First-principles data

Within r²SCAN, Ti6Ni2N (C2/m, #12) is found to have a density of 5.51 g/cc, a decomposition energy ΔEd (compound minus competing phases) of 34 meV per atom, a cohesive energy of the solid of 5.34 eV per atom and a density of states at the Fermi energy of 0.80 per eV per atom.

Within r2SCAN+rVV10, NiGe8As7Te20 (Cm, #8) is found to have a density of 6.37 g/cc, a decomposition energy ΔEd (compound minus competing phases) of 48 meV per atom, a cohesive energy of the solid of 3.04 eV per atom and a density of states at the Fermi energy of 0.21 per eV per atom.

Sc2O (R-3m, #166) was studied in r²SCAN, where its density equals 3.77 g/cc, its cohesive energy of the solid equals 5.68 eV per atom and its density of states at the Fermi energy equals 0.794 per eV per atom.

Mo3Sb7 (Im-3m, #229) (nonmagnetic calculation) was studied in r2SCAN+rVV10, where its density equals 8.60 g/cc, its cohesive energy of the solid equals 3.78 eV per atom and its density of states at the Fermi energy equals 0.904 per eV per atom.

Within r²SCAN, Zr2TaC3 (I4/mmm, #139) is found to have a density of 8.96 g/cc, a decomposition energy ΔEd (compound minus competing phases) of 30 meV per atom, a cohesive energy of the solid of 7.92 eV per atom and a density of states at the Fermi energy of 0.21 per eV per atom.

Within r²SCAN, double perovskite Ba2MgWO6 is found to have a density of 7.20 g/cc, a decomposition energy ΔEd (compound minus competing phases) of -54 meV per atom and a cohesive energy of the solid of 6.09 eV per atom.

Within r2SCAN+rVV10, NaTbSi2O6 (P-1, #2) is found to have a density of 3.98 g/cc and a decomposition energy ΔEd (compound minus competing phases) of 14 meV per atom.

Within r²SCAN, Y4CSe3 (I4/mmm, #139) is found to have a density of 5.60 g/cc, a decomposition energy ΔEd (compound minus competing phases) of 101 meV per atom, a cohesive energy of the solid of 5.61 eV per atom and a density of states at the Fermi energy of 0.34 per eV per atom.

chalcopyrite ZnGeSb2 was studied in r2SCAN+rVV10, where its density equals 5.65 g/cc, its decomposition energy ΔEd (compound minus competing phases) equals 15 meV per atom and its cohesive energy of the solid equals 2.86 eV per atom.

Within r²SCAN, Ca16Al23SbO52 (I-4, #82) is found to have a density of 2.69 g/cc, a decomposition energy ΔEd (compound minus competing phases) of 68 meV per atom and a cohesive energy of the solid of 6.10 eV per atom.

monoclinic RbTaO3 (C2/m) was studied in r²SCAN, where its density equals 6.27 g/cc, its decomposition energy ΔEd (compound minus competing phases) equals -14 meV per atom and its cohesive energy of the solid equals 6.30 eV per atom.

Within r2SCANh, CrCd7Si8As4P12 (P1) is found to have a density of 4.18 g/cc and a decomposition energy ΔEd (compound minus competing phases) of 21 meV per atom.

Gd2Tl3Sn3 (Pmmm, #47) was studied in r²SCAN, where its density equals 10.04 g/cc, its decomposition energy ΔEd (compound minus competing phases) equals 51 meV per atom, its cohesive energy of the solid equals 3.39 eV per atom and its density of states at the Fermi energy equals 0.51 per eV per atom.

Within r2SCANh, Y7ScNb8O32 (C2, #5) is found to have a density of 5.52 g/cc and a decomposition energy ΔEd (compound minus competing phases) of 9 meV per atom.

Within r²SCAN, SrNi4As2 (R-3m, #166) is found to have a density of 7.23 g/cc, a decomposition energy ΔEd (compound minus competing phases) of 43 meV per atom, a cohesive energy of the solid of 4.24 eV per atom and a density of states at the Fermi energy of 0.59 per eV per atom.

Within r²SCAN, V2In (I4/mmm, #139) is found to have a density of 7.34 g/cc, a decomposition energy ΔEd (compound minus competing phases) of 22 meV per atom, a cohesive energy of the solid of 3.94 eV per atom and a density of states at the Fermi energy of 1.11 per eV per atom.